crystal & space group & system & theory & remark & result & expt. \\
\hline
MnV & Pm-3m & In substituting for V, 1 in 16 & TPSS & doubtful: it includes the strain energy of another functional's geometry & substitution energy 2.2 eV & - \\
InBP$_{2}$ & R3m & - & DFT (LDA) & - & density of states within about 0.2 eV of the Fermi level 0.108 states/eV per atom & - \\
NbTiCN & P4/mmm & neutral titanium vacancy defect (Vac$_{\mathrm{Ti}}$), supercell size: 32 atoms, reference: pure elements & DFT (PBEsol) & - & formation energy 4.3 eV & - \\
R8 Ge(11$\bar{2}$0) surface & - & 16.0 Å slab, dangling bonds saturated with H & DFT (PBE) & doubtful & work function 4.1 eV & - \\
ordered Mg$_{0.5}$Zn$_{0.5}$O & P3m1 & neutral zinc antisite on the magnesium site (Zn$_{\mathrm{Mg}}$) (site 2 of 2), supercell size: 32 atoms, reference: pure elements & PBEsol+D3(BJ) & doubtful: it includes the strain energy of another functional's geometry & formation energy 2.4 eV & - \\
RuCo$_{3}$Si$_{8}$ & Pm$\bar{3}$m & - & MACE-MPA-0 (machine-learned potential) & - & bulk modulus 176 GPa & - \\
Al$_{3}$CuCo & P3m1 & - & DFT (LDA) & - & lowest optical phonon at the zone centre (negative if imaginary) 186.9 cm⁻¹ & - \\
cubic GeTe & Fm-3m & (100) surface, 18.0 Å film & rVV10 & doubtful: the cells may differ in a second way, such as a distortion that only some of them made, so their differences needn't come from the stated change & calculated band gap 0.5 eV & bulk GeTe (amorphous): optical gap = 0.7 eV (amorphous) \\
TiSTe & P3m1 & - & DFT (LDA) & - & density of states within about 0.2 eV of the Fermi level 0.441 states/eV per atom; mean Fermi velocity 3.278 10⁵ m/s & - \\
InAu$_{2}$Sc & - & thin (110)-oriented layer, approx. thickness 7 Å, Li instead of the outermost Au & AM05 & - & calculated band gap 0.0 eV & - \\
Os$_{2}$CsO$_{6}$ & I4$_{1}$/amd & oxygen-site chlorine (Cl$_{\mathrm{O}}$), 1-in-24 replacement & r2SCAN+D3(BJ) & - & substitution energy 0.9 eV & - \\
ordered Sn$_{0.5}$Ge$_{0.5}$Bi$_{2}$Te$_{4}$ & Cm & - & PBE+D3(BJ) & - & mean distance from Bi to its 6 nearest neighbours 3.153 Å & - \\
Zr$_{2}$CSe & R$\bar{3}$m & zirconium-site tungsten (W$_{\mathrm{Zr}}$), 1-in-14 replacement & DFT (PBEsol) & - & density of states within about 0.4 eV of the Fermi level 0.351 states/eV per atom & - \\
AlCu$_{2}$Ti$_{3}$ & Pmmn & - & DFT (PBE) & - & density of states within about 0.4 eV of the Fermi level 0.610 states/eV per atom & - \\
CsNa2BO3 & - & (100) film, about 9 Å thick, with Se for the outermost O & DFT (r2SCAN) & - & ionization energy 3.5 eV & - \\
ordered Hf$_{0.5}$Ti$_{0.5}$O$_{2}$ & Pmc2$_{1}$ & hafnium-site tantalum (Ta$_{\mathrm{Hf}}$), 1-in-4 replacement & DFT (LDA) & doubtful: the moment doesn't fit the electron count, so bands are partly filled on this k-mesh & calculated widest gap near the Fermi level 2.869 eV; calculated gap between filled and empty levels 0.000 eV & Hf0.5Ti0.5O2 (orthorhombic, Pbcn): optical gap = 3.42 eV (film, annealed, indirect allowed transition, XPS Hf:Ti 0.38:0.62, optical absorption) \\
α-CdSO4 & Pmn21 & (100) surface, 9.9 Å film & hybrid DFT (HSE06) & - & calculated smallest direct gap 4.927 eV & - \\
delafossite CoPtO$_{2}$ & - & neutral platinum vacancy defect (Vac$_{\mathrm{Pt}}$), 28 atoms per supercell & DFT (PBE) & - & mean outward shift of the defect site's first shell of neighbours 0.075 Å; largest shift of a host atom 0.075 Å & - \\
Ga4Te2SeS & P3m1 & Ge substituting for Ga (site 1 of 4), 1 in 16 & PBE+D3(BJ) & - & lattice constant a 3.919 Å; lattice constant c 16.16 Å; mean distance from the doped site to its 4 nearest neighbours 2.519 Å; change in volume per atom 0.470 % & - \\
Zn$_{2}$Cd$_{2}$Be$_{3}$Te$_{7}$ & R3m & - & PBE+U & - & calculated widest gap near the Fermi level 1.382 eV; calculated gap between filled and empty levels 1.382 eV & - \\
TaP4 & P4/mmm & (101) surface, 8.1 Å film & DFT (PBEsol) & - & surface energy 1.0 J/m² & - \\
NiPdSi$_{2}$ & P2$_{1}$/m & - & DFT (PBEsol) & - & density of states within about 0.2 eV of the Fermi level 0.326 states/eV per atom & - \\
CuInSSe & R3m & Pb substituting for In, 1 in 7 & DFT (LDA) & doubtful: it includes the strain energy of another functional's geometry & substitution energy 1.0 eV & - \\
Fe$_{3}$Ge(111) surface & Pm$\bar{3}$m & 8.3 Å thick film & DFT (PBEsol) & - & density of states within about 0.2 eV of the Fermi level 0.672 states/eV per atom; spin polarisation near the Fermi level -51.67 %; largest spin moment on one atom 2.262 μB & - \\
MnPtAs & F-43m & (110) surface, 6.3 Å film & DFT (PBE) & - & work function 4.6 eV & - \\
Al$_{3}$LuO$_{6}$ & R3 & neutral aluminum vacancy defect (Vac$_{\mathrm{Al}}$) (site 1 of 3), supercell size: 40 atoms, reference: pure elements & SevenNet-l3i5 (machine-learned potential) & - & formation energy 10.1 eV & - \\
EuGe2-type SrGe$_{2}$(11$\bar{2}$0) surface & - & 4.1 Å thick film & DFT (r2SCAN) & - & ionization energy 3.7 eV & - \\
ordered In$_{0.5}$Al$_{0.5}$Sb & R3m & antimony-site tin (Sn$_{\mathrm{Sb}}$) (next to 3 Al and 1 In), 1-in-14 replacement & DFT (r2SCAN) & doubtful & substitution energy 1.0 eV & - \\
zinc-blende ZnS & F-43m & (110) surface, 11.4 Å film & hybrid DFT (HSE06) & - & calculated smallest direct gap 3.646 eV & bulk ZnS (sphalerite, F-43m): band gap = 3.6 eV (at Γ) \\
β-TaNO(001) surface & P2$_{1}$/c & 7.7 Å thick film & DFT (PBE) & - & ionization energy 6.9 eV & - \\
NbTaPdS$_{6}$ & Cm & - & DFT (PBEsol) & doubtful: it includes the strain energy of another functional's geometry & formation energy -0.9 eV per atom & - \\
HgCo$_{2}$Ti(110) surface & Fm$\bar{3}$m & 8.6 Å thick film & RPBE & doubtful: it includes the strain energy of another functional's geometry & surface energy 1.7 J/m² & - \\